Calculated properties

- KTl2AcBr6 (P21/c): r2SCAN+rVV10 3p-projected electron count per K site in the occupied bands 6.0, centre of gravity of the occupied K 3p states with respect to the top of the valence band -12.11 eV, 6s-projected electron count per Tl site in the occupied bands 1.9, centre of gravity of the occupied Tl 6s states with respect to the top of the valence band -3.29 eV, 6p-projected electron count per Tl site in the occupied bands 0.8, 6d-projected electron count per Ac site in the occupied bands 1.6
- orthorhombic BiAg2GeS4 (Pmn2_1, No. 31): r2SCAN+rVV10 4s-projected electron count per Ge site in the occupied bands 1.2, EF-referenced center of mass of the occupied Ge 4s partial DOS -11.51 eV, 4p-projected electron count per Ge site in the occupied bands 2.2, 3p-projected electron count per S site in the occupied bands 4.7, EF-referenced center of mass of the occupied S 3p partial DOS -4.38 eV
- tetragonal strontium lutetium oxide (Sr3Lu2O6) (I4/mmm, No. 139): r2SCAN 5d-projected electron count per Lu site in the occupied bands 1.4, centre of gravity of the occupied Lu 5d states with respect to the top of the valence band -2.39 eV, 4f-projected electron count per Lu site in the occupied bands 14, centre of gravity of the occupied Lu 4f states with respect to the top of the valence band -1.46 eV, 2p-projected electron count per O site in the occupied bands 5.1, centre of gravity of the occupied O 2p states with respect to the top of the valence band -1.85 eV
- trigonal intermetallic ScRh3Sn2 (P-3m1, No. 164): r2SCAN 5p-projected electron count per Sn site in the occupied bands 2.7, EF-referenced center of mass of the occupied Sn 5p partial DOS -4.14 eV
- La3Ni2Sn2 (Immm): r2SCAN 5d-projected electron count per La site in the occupied bands 2.1, EF-referenced center of mass of the occupied La 5d partial DOS -1.81 eV, 4f-projected electron count per La site in the occupied bands 0.2, EF-referenced center of mass of the occupied La 4f partial DOS -1.26 eV, 3d-projected electron count per Ni site in the occupied bands 8.9, EF-referenced center of mass of the occupied Ni 3d partial DOS -1.63 eV
- orthorhombic intermetallic Ba6Zn5In (Cmmm, No. 65): r2SCAN 5p-projected electron count per In site in the occupied bands 3.2, EF-referenced center of mass of the occupied In 5p partial DOS -0.89 eV
- PtAuTeO6 (C2/c): r2SCAN 5d-projected electron count per Pt site in the occupied bands 7.6, centre of gravity of the occupied Pt 5d states with respect to the top of the valence band -4.15 eV, 5d-projected electron count per Au site in the occupied bands 9.2, centre of gravity of the occupied Au 5d states with respect to the top of the valence band -2.82 eV, 5s-projected electron count per Te site in the occupied bands 0.8, centre of gravity of the occupied Te 5s states with respect to the top of the valence band -10.53 eV
- tetragonal intermetallic Ba2Pt4Zn3Sn (P-4m2, No. 115): r2SCAN 5s-projected electron count per Sn site in the occupied bands 1.6, EF-referenced center of mass of the occupied Sn 5s partial DOS -7.54 eV, 5p-projected electron count per Sn site in the occupied bands 3.0, EF-referenced center of mass of the occupied Sn 5p partial DOS -3.45 eV
- tetragonal LiBa4CuO10C2 (I-42m, No. 121): r2SCAN 2p-projected electron count per O site in the occupied bands 5.0, centre of gravity of the occupied O 2p states with respect to the top of the valence band -2.90 eV
- hexagonal zirconium iron gallium germanide (Zr3FeGa3Ge2) (P-62m, No. 189): r2SCAN 4d-projected electron count per Zr site in the occupied bands 3.2, EF-referenced center of mass of the occupied Zr 4d partial DOS -2.68 eV, 3d-projected electron count per Fe site in the occupied bands 6.9, EF-referenced center of mass of the occupied Fe 3d partial DOS -2.09 eV, 4s-projected electron count per Ga site in the occupied bands 1.0, EF-referenced center of mass of the occupied Ga 4s partial DOS -7.58 eV
- trigonal Fr3AmP2O8 (P-3m1, No. 164): r2SCAN 2p-projected electron count per O site in the occupied bands 5.0, centre of gravity of the occupied O 2p states with respect to the top of the valence band -3.88 eV
- cubic platinum gallium germanide (PtGaGe) (F-43m, No. 216): r2SCAN 5d-projected electron count per Pt site in the occupied bands 8.9, EF-referenced center of mass of the occupied Pt 5d partial DOS -4.15 eV, 4s-projected electron count per Ga site in the occupied bands 1.2, EF-referenced center of mass of the occupied Ga 4s partial DOS -6.69 eV, 4p-projected electron count per Ga site in the occupied bands 1.9, EF-referenced center of mass of the occupied Ga 4p partial DOS -4.42 eV